DFT results

According to r2SCAN+rVV10, the reaction Ru(tmm)(CO)3 → C7H5O3Ru* + H* (by C-H scission; Ru(tmm)(CO)3 = tricarbonyl(trimethylenemethane)ruthenium) at a full inhibitor layer of acetylacetone (enol) (bound by Hacac → C5H7O2* + ½ H2; 3.3 per nm²), less one molecule per cell, on bare Mo(110) surface (cell footprint 1.54 nm²) (remark: not checked against measurements) has a transition-state energy (relative to the separated reactants) of 0.22 eV, an activation barrier (from the adsorbed state) of 0.81 eV, a shift of the transition-state energy by the inhibitor (inhibited less uninhibited surface, each at its best site) of 5.41 eV and a reaction energy (from the separated reactants to the adsorbed products) of -0.99 eV. At the ωB97M-V//ωB97X-D3(BJ) level, the gas-phase dissociation RuCpEt → RuEt + Cp (remark: not checked against measurements; a species has a lower, rearranged form) shows a bond dissociation energy at 0 K of 4.22 eV. According to r2SCAN-D4//ωB97X-D3(BJ), gaseous SiH2ClI (name: chloroiodosilane) (remark: this method's mean absolute error is over its lab check's limit) has a vertical ionization energy of 9.79 eV. At the r2SCAN+rVV10 level, wurtzite AlN with Sc on 33.3% of the cation sites ((0001) film at +1% biaxial strain, one quasi-random Al32Sc16N48 cell) (remark: this method missed its lab check) shows an electromechanical coupling kt² of 27.1 %. According to PBE0-D3(BJ)//ωB97X-D3(BJ), the gas-phase dissociative ionization e⁻ + Mo(CO)2(CNMe) → Mo(CO)(CNMe) + CO⁺ + 2 e⁻ (CNMe: methyl isocyanide) (remark: not checked against measurements; a ground state's spin is unsure) has a thermochemical threshold energy at 0 K of 16.63 eV. According to r2SCAN-D4//ωB97X-D3(BJ), CBr₃⁺ formation from gas-phase CFBr₃ (e⁻ + CFBr₃ → CBr₃⁺ + F + 2e⁻) has a thermochemical threshold energy at 0 K of 12.10 eV. At the r2SCAN molecular dynamics level, one impact of a neutral 6.8 eV Xe atom on bare Pt(111) surface (θi = 30° from the normal, impact parameters b1 = 0.85 Å and b2 = 1.93 Å (both top-layer Pt), Ts = 0 K) (remark: one trajectory, not a mean) shows a greatest depth of the Xe (below the host's highest atom, negative above it) of -1.63 Å, a closest approach of the projectile to any Pt atom of 2.17 Å and a greatest recoil energy of any of the slab's Pt atoms of 1.84 eV. At the r2SCAN+rVV10 level, the band of the torsion of OH bonded to Si (mixed with the motion of the slab's own bonds; skeletal bend at Si bonded to four O; the lower in wavenumber of 2 such; one mode per cell) at the reacting site after the step O-H* + Hf(NEtMe)4 → O-Hf(NEtMe)3* + HNEtMe on a-SiO₂ terminated by OH at an areal density of 4.1 nm⁻² (cell covering 1.5 square nanometres) (remark: not checked against measurements; one small patch, and a learned potential made the glass; the product may have lower forms; less sure, as it couples to atoms that were held) shows an infrared intensity (per cell, field normal to the surface) of 0.1 km/mol. According to ωB97M-V//r2SCAN+rVV10, the reaction N-H* + Ru(EtCp)(NC4H4) → N-Ru(EtCp)* + pyrrole (Ru(EtCp)(NC4H4) = (ethylcyclopentadienyl)(pyrrolyl)ruthenium) at a full inhibitor layer of acetylacetone (enol) (bound by Hacac + NH2* → C5H7O2* + NH3; 3.4 per nm²), less one molecule per cell, on amorphous Si3N4 with 4.3 NH2 and 4.3 NH per nm² (1.16 nm² cell) (remark: not checked against measurements; its edge-sharing tetrahedra may be unusually reactive; one patch of a glass that a learned potential made; the slab has a lower form) has a transition-state energy (relative to the separated reactants) of 1.82 eV, an activation barrier (from the adsorbed state) of 2.83 eV, a shift of the transition-state energy by the inhibitor (inhibited less uninhibited surface, each at its best site) of 1.33 eV, a reaction energy (from the separated reactants to the adsorbed products) of 1.28 eV and a reaction energy (from the separated reactants to the separated products) of 2.09 eV. At the scalar-relativistic r2SCAN level, an isolated neutral O–Tl atom pair (lowest state found, positive when the dipole vector (− to +) points toward Tl) shows a dipole moment (1.1 Å apart) of -3.02 D, a dipole moment (1.2 Å apart) of -1.26 D, a dipole moment (1.3 Å apart) of 0.07 D, a dipole moment (1.4 Å apart) of 1.09 D, a dipole moment (1.5 Å apart) of 1.88 D and a dipole moment (1.6 Å apart) of 2.51 D. According to harmonic transition-state theory on RPBE//rev-vdW-DF2, the reaction cyclo[CH2CH2CH2CHCH]* → cyclo[CH2CH2CHCHCH]* + H* on Ru(10-11) has a log10 of the forward rate constant in s⁻¹ (200 °C) of 9.3, a log10 of the forward rate constant in s⁻¹ (300 °C) of 9.9, a log10 of the forward rate constant in s⁻¹ (400 °C) of 10.3, a log10 of the backward rate constant in s⁻¹ (300 °C, per site at unit coverages) of 7.7 and a log10 of the reaction probability per collision from the gas (300 °C) of -3.4. According to GGA-PBEsol, interstitial O in a stack of amorphous ZrO2 between Pt(111) electrodes (3.7 Å inside the electrode from interface 1, 9.9×10¹³ per cm²) (remark: one site in one model; not checked against measurements) has a formation energy at the electrode's Fermi level (against O2 molecules) of 1.06 eV. According to r²SCAN, an O atom (bonded to 4 In; 2.82 Å from the defect) at an O vacancy (charge 0; the missing O was bonded to 3 In; nearest metals In at 1.9 Å, In at 1.9 Å, In at 2.0 Å, Ga at 3.5 Å and In at 3.8 Å) in a-InGaZnO (In:Ga:Zn = 3:1:1) (remark: not checked against measurements; a learned potential made the glass; with the core hole its sign may differ) has an initial-state O 1s binding-energy shift (relative to its element's mean in the defect-free film) of 0.12 eV and an initial-state O 1s binding-energy shift (relative to the same atom without the defect) of 0.14 eV. At the RPBE level, YMgCu₄ (space group F-43m) shows a lattice constant a of 7.3251 Å. At the r2SCAN-D4//ωB97X-D3(BJ) level, the gas-phase dissociation tBuNH2 → CH3C(CH2)(CH3)NH2 + H (parent molecule: tert-butylamine) (remark: not checked against measurements) shows a bond dissociation energy at 0 K of 4.07 eV. At the r2SCAN+rVV10 level, the reaction B-O + H2 → B-H + H-O of one molecule with one B-O bond in borophosphosilicate glass with three B and two P to 14 Si (modelled as Si28B6P4O75) (at one 1.36 Å bond picked for a low product, with the attacked B bonded to 3 O, and the leaving O to 1 B and 1 Si at an angle of 149° to the bond) (remark: not checked against measurements; the glass is a bond-switching model) shows an energy of the molecule beside the bond before it reacts (relative to the free gas and the empty glass) of -0.11 eV.